First-principles data

According to HSE, the (11-20) surface of GaAl3As3Bi [R3m] (8.3 Å film) has a computed Eg^dir of 1.730 eV.
At the GGA-PBEsol level, the (001) surface of ZnPt [P213] (9.7 Å film) shows a mean density of states in a window of roughly ±0.2 eV centred on EF of 0.378 states/eV per atom.
According to PBE+SOC, AuCd-type MoPt has a mean density of states in a window of roughly ±0.2 eV centred on EF of 0.779 states/eV per atom and an average vF of 3.364 10⁵ m/s.
At the PET-OMat-S (machine-learned potential) level, neutral C at an interstitial site in hcp Y [P63/mmc] (relative to the pure elements, supercell of 36 atoms) shows an E_form of -0.63 eV.
According to HSE, substitutional Bi on the Hf site (8-fold site) in Hf3TiO8 [Fmm2] (1 in every 6 substituted) has a computed widest gap in the density of states around EF of 3.679 eV and a computed highest occupied to lowest unoccupied eigenvalue gap of 0.000 eV.
According to GGA-PBEsol, substitutional C on the N site (site 1 of 3) in HfZr4N5 [C2/m] (1 in every 15 substituted) has a substitution energy E_sub of 1.80 eV.
According to GGA-PBEsol, a (001) film of CdO (about 7 Å thick, with Cu for the outermost Cd) has a magnetic moment per atom of 0.22 μB/atom.
According to LDA, neutral antisite Bi on the Se sublattice (next to 3 Bi and 3 Sb) in BiSb3Se3Te3 [Cm] (relative to the pure elements, supercell of 30 atoms) (remark: doubtful: it includes the strain energy of another functional's geometry) has an E_form of 1.59 eV.